DFT results

At the DFT (r2SCAN) level, an O atom (bonded to 1 In, 1 Ga and 1 Zn; 3.83 Å from the defect) at an O vacancy holding two H (charge +2; as one H on metal and a hydroxyl; the missing O was bonded to 2 In and 2 Zn; nearest metals In at 2.0 Å, In at 2.2 Å, Zn at 2.2 Å, Zn at 2.3 Å and Ga at 3.4 Å) in amorphous InGaZnO4 with a low mass density of 5.24 g cm⁻³ (remark: such values missed their lab check; a learned potential made the glass) shows a ¹⁷O C_Q of 6.18 MHz and a quadrupolar asymmetry parameter ηQ of 0.14.